Compound	Case	Method	Remark	Contact hyperfine coupling to the Zn-67 nucleus [MHz]	Smallest-magnitude principal value of the ⁶⁷Zn hyperfine tensor [MHz]	Principal ⁶⁷Zn HFCC (middle in magnitude) [MHz]	⁶⁷Zn HFC tensor principal value of greatest magnitude [MHz]
a-In–Ga–Zn–O with cation ratio In:Ga:Zn = 1:3:6	Zn atom (neighbours O at 1.94, 1.94 and 1.97 Å; nearest metal Ga at 2.62 Å; 5.56 Å from the defect) at an O vacancy holding one H (charge 0; as H on metal; the missing O was bonded to 2 Ga and 2 Zn; nearest metals Zn at 1.8 Å, Zn at 2.2 Å, Ga at 2.7 Å, Ga at 3.1 Å and Ga at 3.4 Å)	DFT (r2SCAN)	not checked against measurements; a learned potential made the glass; the isotropic part lacks core polarization; this form is never the stable one in HSE06	121	109	118	135